{"formula": "CoRu", "sg": "Pmma", "xc": "r2SCAN meta-GGA", "volume [Å³ per atom]": 12.1}
{"formula": "Pt5AlSi", "sg": "P4/mmm, No. 123", "case": "(111) surface plane", "xc": "r2SCAN meta-GGA", "work function [eV]": 5.13}